Computed values

Ca2SiN2Cl2 (C2/m), at 2 GPa
functional: PET-OMat-S (machine-learned potential)
shear modulus (Hill average): 21.08 GPa
Young's modulus (Hill average): 55.75 GPa

monoclinic Ni3Sn2In2 (C2/m)
functional: PET-OMat-S (machine-learned potential)
shear modulus (Hill average): 39.86 GPa
Young's modulus (Hill average): 104.5 GPa
Poisson's ratio (Hill average): 0.311
longitudinal speed of sound in a polycrystal: 4.166 km/s
transverse speed of sound in a polycrystal: 2.180 km/s
elastic Debye temperature: 276.1 K